Formula & Space group & System & Theory & Remark & Result \\
\hline
amorphous InGaZnO4 with a low mass density of 4.75 g cm⁻³ & - & In atom (neighbours O at 2.04, 2.08, 2.19 and 2.28 Å; nearest metal Ga at 2.83 Å; 1.82 Å from the defect) with the most spin in its sphere at an O vacancy (charge +1; the missing O was bonded to 2 In and 1 Ga; nearest metals In at 1.8 Å, Ga at 2.0 Å, Zn at 3.0 Å, In at 3.1 Å and Ga at 3.4 Å) & HSE06 on r²SCAN geometries & a learned potential made the glass; this form is never the stable one in HSE06 & spin-up minus spin-down s-electron count in the atomic PAW sphere 0.072 electrons; p-orbital spin population in the atom's PAW sphere 0.077 electrons; net spin of d character in the atom's projector augmented-wave sphere 0.014 electrons \\
bare molybdenum(110) & - & MoCl5 adsorbed on a full inhibitor layer of pinacolborane (bound by HBpin → BC6H12O2* + ½ H2; 2.6 per nm²), 1.54 nm² cell & r²SCAN+rVV10 & the adsorbed precursor is ionized, so this holds only at about one per cell & minimum interatomic distance between Cl of the adsorbed molecule and H of the inhibitor layer 2.59 angstrom; z-position of the precursor Mo relative to the top heavy atom of the undisturbed layer 2.8 angstrom; net QTAIM (Bader) charge of the adsorbed species -0.88 e \\
layer of adsorbed NO on N-terminated ε-TaN(10-11) & - & 1.12 nm² cell & optB88-vdW//rev-vdW-DF2 & not checked against measurements; the surface itself rearranges & mean adsorption energy per adsorbate at 5.4 per nm² (negative values mean binding) -3.48 eV \\
the gas-phase dissociative ionization e⁻ + ZnEtBr → ZnBr + C2H5⁺ + 2 e⁻ & - & - & r²SCAN-D4//ωB97X-D3(BJ) & not checked against measurements & reaction threshold energy from thermochemistry at 0 K 10.96 eV \\
HCOOH(ads) → CHOH(ads) + O(ads) on the W(110) surface & - & - & RPBE//rev-vdW-DF2 & not checked against measurements & reaction energy at infinite separation of the adsorbed species -1.22 eV \\
polar orthorhombic hafnium(IV) oxide & Pca21, no. 29 & C–vacancy pair moving on the O sublattice, path: the lowest for long-range travel along one line, charge -2 & HSE06 & not checked against measurements & migration energy ΔEm 3.16 eV \\
amorphous 1:3:2 indium-gallium-zinc oxide & - & H atom (neighbours In at 1.82 Å (which has 3 O), In at 1.99 Å (4 O); nearest O at 2.60 and 2.64 Å) at an O vacancy holding one H (charge +1; as H on metal; the missing O was bonded to 2 In, 1 Ga and 1 Zn; nearest metals In at 2.1 Å, In at 2.2 Å, Ga at 2.2 Å, Zn at 2.6 Å and Zn at 3.6 Å) & LAK on r²SCAN geometries & such values missed their lab check, which had only other elements; a learned potential made the glass & ²H quadrupolar coupling constant (C_Q) 0.060 MHz; ηQ 0.32 \\
α-quartz silicon(IV) oxide & P3221, no. 154 & Y-on-Si substitution (YSi), charge 0, spin 1/2, about C1 symmetry, nucleus: O with 1 Si at 1.58 Å and 1 Y at 2.07 Å, 2.83 Å from the atom with the most spin & DD-PBE0 on HSE06 geometries & - & Fermi contact hyperfine coupling a_iso of ¹⁷O -7.72 MHz; anisotropic ¹⁷O hyperfine coupling constant b (A∥ = a + 2b) -2.83 MHz; ¹⁷O nuclear quadrupole coupling e²Qq/h -2.62 MHz; local spin population from Voronoi analysis 0.014 electrons \\